{"compound": "rhombohedral Zn₂InCr₃S₈", "space_group": "R3̄m", "method": "r²SCAN", "calculated least direct gap slope with log volume [eV]": 2.40, "log moment slope with log volume": 0.40, "hydrostatic bulk modulus [GPa]": 89.5}
{"compound": "orthorhombic Mg₂Pt₃Al", "space_group": "Cmmm", "method": "r²SCAN", "colour CIELAB (L*)": 80, "colour CIELAB (a*)": 3, "colour CIELAB (b*)": 1, "colour CIELAB (C*)": 3}
{"compound": "orthorhombic BaIrOsO₆", "space_group": "Imma", "method": "r²SCAN", "states at Fermi level with spin-orbit coupling [per eV per atom]": 0.40}
{"compound": "monoclinic Ag₂GaSe₃", "space_group": "Cc", "method": "r2SCAN+rVV10", "electrons per atom (filled shells, Ag 4d)": 9.7, "band centre from the Fermi level (filled shells, Ag 4d) [eV]": -3.64, "electrons per atom (filled shells, Ga 4s)": 1.0, "band centre from the Fermi level (filled shells, Ga 4s) [eV]": -7.49, "electrons per atom (filled shells, Ga 4p)": 1.7, "electrons per atom (filled shells, Se 4p)": 4.6}